r2SCAN predicts that KNi<sub>2</sub>Sn<sub>5</sub>As<sub>3</sub> [R3m, #160] has a D<sub>calc</sub> of 6.16 g/cm3, a cohesive energy of 3.35 eV per atom and a density of states at the Fermi energy of 0.356 per eV per atom.